DFT results

compound & system & method & remark & initial-state O 1s core-level shift (CLS) in binding energy due to the defect for a single atom at 1.3 Å from its centre (lower in value of 2 inequivalent sites there) [eV] & initial-state O 1s BE shift due to the defect for the atom with the higher of 2 distinct values 1.3 Å from its center [eV] & defect-induced initial-state Si 2p CLS of a single atom at 1.9 Å from the centre of the defect [eV] & defect-induced initial-state Si 2p CLS of a single atom at 2.5 Å from the centre of the defect [eV] & defect-induced initial-state O 1s CLS of a single atom at 2.7 Å from the centre of the defect [eV] & defect-induced initial-state Si 2p CLS of a single atom at 2.8 Å from the centre of the defect [eV] \\
\hline
4H-SiC with SiO2 films on its polar faces & interstitial C (charge +2; 1.9 Å into the amorphous SiO2 from the interface at the C face (000-1) of 4H-SiC; nearest its centre are C at 0.0 Å, O at 1.3 Å and O at 1.3 Å) in a stack & PBEsol on HSE06 geometries & atoms' shifts narrowly missed their lab check; one small model of the interface & 3.71 & 3.89 & 1.06 & 2.54 & 1.26 & 1.81 \\